DFT results

| formula | space group | theory | result |
|---|---|---|---|
| Cu2UI8 | C2/m, No. 12 | r2SCAN+rVV10 | convex hull distance ΔE$_{hull}$ 26 meV/atom; cohesive energy E$_{c}$ 2.91 eV atom⁻¹; mass per unit volume 5.28 g/cm^3; ΔH$_{f}$ (incl. SOC) -0.546 eV atom⁻¹ |
| BaInGa2Ge | Imm2 | r²SCAN | mean net atomic charge of Ba from Bader analysis 1.26 e; mean net atomic charge of In from Bader analysis 0.01 e; mean net atomic charge of Ga from Bader analysis -0.25 e; mean net atomic charge of Ge from Bader analysis -0.75 e |
| ZrNbB$_{4}$ | #71 | r²SCAN | bulk modulus 268 GPa |
| CsMn(SCN)$_{3}$ | #14 | r²SCAN | electron density-of-states effective mass 11 m_e; effective DOS N$_{c}$ (T = 300 K) 9.6e+20 cm^-3; gap to the next-higher conduction band in the same spin channel 0.00 eV; hole density-of-states effective mass 12 m_e; effective density of states in the valence band at 300 K 1e+21 cm^-3; separation of the two highest valence bands in the VBM spin channel 0.00 eV |
| ScGa$_{7}$ | #225 | r²SCAN | electronic DOS at the Fermi energy 0.53 per eV per atom |
| InI$_{2}$F | #71 | HSE | computed smallest direct gap 2.26 eV; computed E$_{g}$^SOC 2.00 eV; computed lowest direct energy gap with spin–orbit effects 2.25 eV |
| α-ZrI$_{2}$ | #11 | r2SCAN+rVV10 | bulk modulus 27 GPa |
| FeRh$_{2}$Pt$_{6}$ | #136 | r²SCAN | net spin moment 0.65 μ_B/atom |
| Ba2CaP2 | P21/c | r2SCAN+rVV10 | second-order elastic constant C$_{44}$ 13.6 GPa; second-order elastic constant C$_{55}$ 14.7 GPa; second-order elastic constant C$_{66}$ 19.5 GPa; second-order elastic constant C$_{15}$ -4.7 GPa; second-order elastic constant C$_{25}$ 0.5 GPa; second-order elastic constant C$_{35}$ 0.6 GPa |
| La$_{2}$RhCuAu | #11 | r²SCAN | density of states at the Fermi level with spin-orbit coupling 0.69 per eV per atom |
| AcCdSi | Imma | r²SCAN | R at λ = 450 nm 44 %; R at λ = 550 nm 53 %; R at λ = 633 nm 51 %; R at λ = 650 nm 51 % |
| Ti$_{2}$Al | #194 | r²SCAN | principal EFG component V$_{zz}$ at the Al site 0.80 ×10²¹ V/m²; EFG asymmetry parameter η at the Al site 0.00; size of the Al NMR quadrupolar coupling C$_{Q}$ 2.83 MHz; highest zero-field quadrupole resonance frequency of the Al nuclei 0.850 MHz |